{"formula": "tetragonal Cr2 La1 O8 Y1", "sg": "I-4m2", "xc": "r2SCAN+U", "5d-projected electron count per La site in the occupied bands": 1.1, "occupied La 5d band centre relative to the VBM [eV]": -4.61, "4f-projected electron count per La site in the occupied bands": 0.2, "occupied La 4f band centre relative to the VBM [eV]": -3.67, "4d-projected electron count per Y site in the occupied bands": 1.1, "occupied Y 4d band centre relative to the VBM [eV]": -4.65}